Simulation summary

According to r²SCAN, with independent particles, YHfN2 [R-3m] has a film's extinction coefficient k at 365 nm of 0.54 and a film's refractive index n at 365 nm of 2.18. At the Boltzmann equation in r²SCAN level, Li2CaBr4 [C2/m] shows a mean width of the phonons, as a share of their frequency, at 300 K by the Boltzmann equation in r2SCAN of 3.63 %.